First-principles data

r2SCAN-L predicts that GeSi<sub>2</sub> (space group #180) has an electronic density of states near the Fermi level (within about 0.2 eV) of 0.377 states/eV per atom.
HSE06 gives Ti<sub>2</sub>W<sub>3</sub>Ni (space group #5) an electronic density of states near the Fermi level (within about 0.2 eV) of 0.512 states/eV per atom.
v2-sregTM gives HfZrTiTe<sub>6</sub> (space group #8) (+2% [010] uniaxial strain) an electronic density of states near the Fermi level (within about 0.2 eV) of 0.320 states/eV per atom.
LDA gives BaVSe3 (space group Pm-3m) an electronic density of states near the Fermi level (within about 0.2 eV) of 0.951 states/eV per atom, a spin polarisation near the Fermi level of 34.33 % and a largest local spin magnetic moment μ<sub>spin</sub> of 0.507 μ_B.
rev-vdW-DF2 predicts that PuZn2 (space group Fd-3m) has an electronic density of states near the Fermi level (within about 0.2 eV) of 1.783 states/eV per atom, a spin polarisation near the Fermi level of 72.23 % and a largest local spin magnetic moment μ<sub>spin</sub> of 5.184 μ_B.
PBEsol predicts that BaAu<sub>5</sub> (space group #191) (remark: doubtful) has an electronic density of states near the Fermi level (within about 0.2 eV) of 0.442 states/eV per atom.
r2SCAN gives VCo<sub>3</sub>Ge<sub>3</sub>Si (space group #146) an electronic density of states near the Fermi level (within about 0.2 eV) of 0.892 states/eV per atom.
rev-vdW-DF2 gives TiMoInC (space group #186) an electronic density of states near the Fermi level (within about 0.2 eV) of 0.416 states/eV per atom.
r2SCAN predicts that Ti<sub>5</sub>MnRh<sub>4</sub> (space group #123) has an electronic density of states near the Fermi level (within about 0.2 eV) of 0.666 states/eV per atom.
LDA predicts that L10 NiFe (space group P4/mmm) (+6.75% shear strain between [001] and [110]) has an electronic density of states near the Fermi level (within about 0.2 eV) of 0.761 states/eV per atom, a mean Fermi velocity ⟨v<sub>F</sub>⟩ of 3.874 10⁵ m/s, a spin polarisation near the Fermi level of -6.15 %, a largest local spin magnetic moment μ<sub>spin</sub> of 2.327 μ_B, an E(ε) − E(0) of 24.35 meV/atom and a shear stress component of 11.11 GPa. As measured, unstrained Fe0.5Ni0.5 (alloy, Fm-3m) has an ordered moment of 2.6 μB (for Fe, neutron diffraction and magnetometry).
optB86b-vdW predicts that Cr<sub>2</sub>MoVN<sub>4</sub> (space group #187) (-0.75% biaxial strain parallel to (0001)) has an electronic density of states near the Fermi level (within about 0.2 eV) of 0.505 states/eV per atom.
vdW-DF3-opt1 gives Y<sub>5</sub>SbBi<sub>4</sub> (space group #87) an electronic density of states near the Fermi level (within about 0.2 eV) of 0.150 states/eV per atom.
r2SCAN gives CoPd3Ge2Si2 (space group P4mm) (on the lattice of PtPd3Ge2Si2) (remark: doubtful: the average over energy may be far from the value at the Fermi level itself, and can even change the other way) an electronic density of states near the Fermi level (within about 0.2 eV) of 0.232 states/eV per atom.
PBEsol gives Cu<sub>5</sub>Sn (space group #155) an electronic density of states near the Fermi level (within about 0.2 eV) of 0.280 states/eV per atom.
PBEsol predicts that Ti<sub>6</sub>MoSb<sub>2</sub> (space group #189) has an electronic density of states near the Fermi level (within about 0.2 eV) of 0.966 states/eV per atom.
BLYP gives Sc<sub>3</sub>Ni (space group #63) (-3% biaxial strain parallel to (001)) an electronic density of states near the Fermi level (within about 0.2 eV) of 1.340 states/eV per atom.
r2SCAN gives Ce2O3 (space group P-3m1) (-1.5% biaxial strain in the (11-20) plane) an electronic density of states near the Fermi level (within about 0.2 eV) of 1.273 states/eV per atom, a spin polarisation near the Fermi level of 99.93 % and a largest local spin magnetic moment μ<sub>spin</sub> of 0.926 μ_B.
LAK predicts that Co3BSn (space group Pm-3m) (+1.5% shear strain between [001] and [110]) has an electronic density of states near the Fermi level (within about 0.2 eV) of 0.745 states/eV per atom, an E(ε) − E(0) of 0.484 meV/atom and a shear stress component of 0.914 GPa.
HSE06 gives MgCd3Ga5 (space group Fmm2) an electronic density of states near the Fermi level (within about 0.2 eV) of 0.327 states/eV per atom.
r2SCAN gives Sc<sub>2</sub>FeGa<sub>4</sub>Sn<sub>2</sub> (space group #139) (remark: doubtful) an electronic density of states near the Fermi level (within about 0.2 eV) of 0.239 states/eV per atom.
PBEsol gives Ni<sub>8</sub>N (space group #225) (+0.5% [001] uniaxial strain) an electronic density of states near the Fermi level (within about 0.2 eV) of 1.395 states/eV per atom, a spin polarisation near the Fermi level of -41.26 %, a largest local spin magnetic moment μ<sub>spin</sub> of 0.606 μ_B, an E<sub>MCA</sub> (positive: easy axis, negative: easy plane) of -0.002 meV/atom, a volumetric magnetocrystalline anisotropy K<sub>mc</sub> (positive for easy axis, negative for easy plane) of -0.027 MJ/m³ and an atomic orbital magnetic moment (most magnetic element) of 0.021 μ_B.
optB88-vdW predicts that Mn<sub>6</sub>Bi<sub>2</sub>P (space group #189) (ferromagnetic) has an electronic density of states near the Fermi level (within about 0.2 eV) of 0.654 states/eV per atom, a spin polarisation near the Fermi level of -40.30 % and a largest local spin magnetic moment μ<sub>spin</sub> of 2.912 μ_B.
SG4 gives NbS<sub>3</sub> (space group #63) an electronic density of states near the Fermi level (within about 0.2 eV) of 0.259 states/eV per atom.
r2SCAN predicts that YRu<sub>2</sub>Li<sub>3</sub> (space group #191) has an electronic density of states near the Fermi level (within about 0.2 eV) of 0.516 states/eV per atom, a spin polarisation near the Fermi level of -6.70 % and a largest local spin magnetic moment μ<sub>spin</sub> of 0.657 μ_B.
HSE06 gives TiCr<sub>5</sub>Ga<sub>2</sub> (space group #115) an electronic density of states near the Fermi level (within about 0.2 eV) of 0.347 states/eV per atom.
optB88-vdW gives TaTiMo5Pd (space group Immm) an electronic density of states near the Fermi level (within about 0.2 eV) of 0.988 states/eV per atom.
SCAN predicts that MoReS<sub>4</sub> (space group #187) (under 0.5 GPa pressure) has an electronic density of states near the Fermi level (within about 0.2 eV) of 0.458 states/eV per atom, a spin polarisation near the Fermi level of 46.47 % and a largest local spin magnetic moment μ<sub>spin</sub> of 0.634 μ_B.
WC gives Li<sub>3</sub>Zn (space group #225) an electronic density of states near the Fermi level (within about 0.2 eV) of 0.437 states/eV per atom, a mean Fermi velocity ⟨v<sub>F</sub>⟩ of 7.685 10⁵ m/s, a second-order elastic constant C<sub>11</sub> of 32.13 GPa, a second-order elastic constant C<sub>12</sub> of 33.10 GPa and a second-order elastic constant C<sub>44</sub> of 27.20 GPa.
r2SCAN predicts that AcRuCoO6 (space group P312) (-2% biaxial strain in the (10-10) plane) has an electronic density of states near the Fermi level (within about 0.2 eV) of 0.371 states/eV per atom, a spin polarisation near the Fermi level of 99.99 %, a largest local spin magnetic moment μ<sub>spin</sub> of 1.642 μ_B, an E(ε) − E(0) of 7.090 meV/atom and a mean in-plane stress σ<sub>∥</sub> (positive = tensile) of -4.163 GPa.
AM05 gives CoPtPd<sub>2</sub>Si<sub>5</sub> (space group #156) (uniaxial ε_[0001] = +3%, ε<sub>⊥</sub> = 0) an electronic density of states near the Fermi level (within about 0.2 eV) of 0.377 states/eV per atom.
SCAN+rVV10 gives ZrWGe<sub>2</sub>Si<sub>2</sub> (space group #12) (under 2.5 GPa pressure) an electronic density of states near the Fermi level (within about 0.2 eV) of 0.292 states/eV per atom.
rSCAN predicts that HfPd2 (space group I4/mmm) has an electronic density of states near the Fermi level (within about 0.2 eV) of 0.562 states/eV per atom and a mean Fermi velocity ⟨v<sub>F</sub>⟩ of 4.518 10⁵ m/s.